Computed values

Task: estimate the scalar-relativistic r²SCAN result for an isolated neutral Lu–Lu atom pair (spin-polarized (unrestricted), lowest state found).
Answer: S² expectation value at an internuclear distance of 1.5 Å 6.02, S² expectation value at an internuclear distance of 1.6 Å 6.02, S² expectation value at an internuclear distance of 1.8 Å 6.02, S² expectation value at an internuclear distance of 2 Å 0.00, S² expectation value at an internuclear distance of 2.2 Å 1.13 and S² expectation value at an internuclear distance of 2.4 Å 6.02